Computed values

r2SCAN gives C substituting for P in Hf4FeP (P4/mcc) (1 in 4) a density of states within about 0.4 eV of the Fermi energy of 0.809 states/eV per atom.